Simulation summary

RbTlSe2 (I4/mcm), element: Rb; r²SCAN+rVV10, harmonic; 1D u_rms(Rb) at 298 K (r2SCAN): 0.154 Å